Computed values

[r²SCAN+U] NaMnAsO4 [Pnma, #62]: energy above the convex hull = 0.0 meV/atom, ρ = 4.03 g/cm3